Computed values

Formula; Symmetry; Theory; Remark; Volume [Å³/atom]
GaNbCGe; R3m; PET-MAD-S 1.6 (machine-learned potential); doubtful: it relaxed to a cell whose proportions differ from the given one's by over 8%; 17.6
KScSiO4; P63; SCAN; -; 16.6